Simulation summary

At the DFT-PBEsol level, a single Pb adatom on the Rh(110) surface shows a distance to the closest Rh atom at the transition state for the easiest surface hop of 2.62 angstrom, a perpendicular height at the transition state for the most favourable hop, referenced to the clean surface's highest atom of 1.68 angstrom, a Bader charge at the saddle point of the lowest-barrier hop of 0.47 e and an adatom local spin magnetic moment, magnitude, by Hirshfeld analysis at the saddle of the minimum-barrier hop of 0.00 Bohr magnetons.